Simulation summary

a single Ni adatom on Pd(100); GGA-PBEsol; distance to the nearest Pd atom (at the easiest hop's saddle): 2.30 Å; height above the clean surface's outermost atom (at the easiest hop's saddle): 1.70 Å; Bader charge (at the easiest hop's saddle): 0.25 e; magnitude of its Hirshfeld spin moment (at the easiest hop's saddle): 1.03 μB